First-principles data

With TASK, we obtain for a normal Si-Si bond with added fluorine near the Si(001)/SiO2 interface in model 2 (1.9 Å deep in Si, measured from interface 1) (remark: one site in one model; a metastable level in HSE06; the same calculation in HSE06 missed its lab check) a transition level above valence band of Si (+1/0) of 0.72 eV.